DFT results

Compound  Space group  Method  Volume [Å³ per atom]
Ag<sub>2</sub>Cs<sub>2</sub>SeTe  P-6m2, no. 187  AM05  33.9